First-principles data

| crystal | symmetry | case | functional | remark | result |
|---|---|---|---|---|---|
| MgCd2HgS4 | No. 121 | uniaxial [100] strain of +1.6% | DFT-LDA | - | mean atomic volume 23.8 A^3/atom |
| AgPd2Sn4 | R-3m | on the lattice of AgCu2Sn4 | r2SCAN meta-GGA | - | mean distance to the closest neighbouring atom 2.719 Å; ⟨d_NN⟩ (Pd site, 8-fold coordination) 2.740 Å |
| Lu3ZrAs4 | No. 65 | lattice parameters set to Y3ZrAs4 values | DFT (PBEsol) | - | N(E) within ~0.2 eV of E_F 0.253 states/eV per atom; Voigt–Reuss–Hill shear modulus 57.78 GPa; Hill-averaged Young's modulus 138.7 GPa; ν (Hill average) 0.201; v_L (polycrystal) 4.274 km/s; polycrystalline shear wave velocity 2.616 km/s |
| Au5Cd | No. 189 | - | r2SCAN+D4 | - | N(E) within ~0.2 eV of E_F 0.267 states/eV per atom |
| Sr2FeAsO6 | No. 87 | collinear AFM, moments changing sign from one (001) plane to the next | PBEsol+SOC | - | largest atomic spin magnetic moment 3.794 Bohr magnetons; max. abs. orbital moment on a single atom 0.021 Bohr magnetons; E − E_FM (reference started ferromagnetic) -144.0 meV per Fe atom |
| Ru2As3P | No. 6 | - | DFT-LDA | - | enthalpy of formation -0.43 eV atom⁻¹ |
| Ru2CoPt4Ag | No. 123 | - | DFT (PBEsol) | - | elastic stiffness coefficient c13 197.4 GPa; elastic stiffness coefficient c33 363.9 GPa; elastic stiffness coefficient c44 124.4 GPa; largest atomic spin magnetic moment 1.910 Bohr magnetons; ν (Hill average) 0.315; v_L (polycrystal) 4.893 km/s |
| AgCuBi | No. 139 | uniaxial [100] strain of +2.4% | PBEsol+D3(BJ) | - | mean atomic volume 18.7 A^3/atom |
| PbSiP2 | I-42d | on the lattice of CdSiP2 | LAK | - | N(E) within ~0.2 eV of E_F 0.151 states/eV per atom |
| Co3Ag2Cu2 | I4mm | - | DFT-LDA | - | N(E) within ~0.2 eV of E_F 0.995 states/eV per atom; spin polarisation in the vicinity of the Fermi level -68.15 %; largest atomic spin magnetic moment 1.635 Bohr magnetons |
| MnFeIr2Co2Pb2 | P-4m2 | - | r2SCAN meta-GGA | - | magnetic moment per atom 1.38 μ_B/atom |
| Ti2VS4Te2 | No. 156 | - | r2SCAN+D3(BJ) | - | mean atomic volume 21.7 A^3/atom |
| Ti4Mo3 | No. 12 | - | EAM (force field) | - | Voigt–Reuss–Hill shear modulus 69.28 GPa; Hill-averaged Young's modulus 179.3 GPa; ν (Hill average) 0.294; v_L (polycrystal) 5.920 km/s; polycrystalline shear wave velocity 3.195 km/s; Debye temperature from elastic constants 414.9 K |
| C6H6N2O5 | No. 14 | P = 2 GPa | HSE06+D3 | - | computed E_g (direct) 4.216 eV |
| Cs2KCrF6 | Fm-3m | - | PBEsol+DMFT | - | computed energy band gap 4.80 eV |
| Sc2Al3SiGe | No. 2 | P-1 ordering, 100% unlike pairs | DFT (PBEsol) | - | enthalpy of formation -0.55 eV atom⁻¹ |
| TaMoSSe3 | No. 164 | P = 8 GPa | HSE06+D3(BJ) | - | elastic stiffness coefficient c33 197.4 GPa; elastic stiffness coefficient c44 38.11 GPa; ν (Hill average) 0.266 |
| PbSbAsO6 | No. 149 | lattice parameters set to BaSbAsO6 values | SCAN | - | computed energy band gap 2.89 eV |
| Zr4AuHgC2 | No. 187 | - | WC | doubtful: it includes the strain energy of another functional's geometry | enthalpy of formation -0.73 eV atom⁻¹ |
| HfZrTi2As2 | No. 63 | - | DFT (PBEsol) | - | enthalpy of formation -1.02 eV atom⁻¹ |
| K6ZnCdH10 | No. 121 | under biaxial strain of -2% in the (001) plane | DFT (PBEsol) | - | computed E_g (direct) 3.482 eV |
| ZnIn2PbAs4 | I-42m | - | HSE06 hybrid DFT | - | computed energy band gap 0.00 eV |
| Sr4CaTe5 | No. 166 | - | GW (G0W0@HSE06) | - | computed energy band gap 2.77 eV |
| Co5Ni3 | Cmmm | - | PET-OMat-S (machine-learned potential) | - | lowest Γ-point phonon frequency excluding acoustic modes (imaginary reported as negative) 139.6 cm-1 |